DFT results

C on O's site next to Y on Hf's site in monoclinic HfO2 (P21/c) (charge +2, spin 1/2, on the O site with 3 Hf at a mean 2.08 Å, about C1 symmetry, nucleus: O with 1 C at 1.41 Å and 3 Hf at 2.22 to 2.52 Å, 1.41 Å from the atom with the most spin) was studied in HSE06, where its ¹⁷O HFC principal value Aii (lowest in magnitude) equals 3.44 MHz, its ¹⁷O principal hyperfine coupling constant (middle by magnitude) equals 6.24 MHz, its oxygen-17 hyperfine interaction tensor eigenvalue farthest from zero equals -38.0 MHz and its core-polarisation term of the isotropic ¹⁷O HFCC equals 10.3 MHz.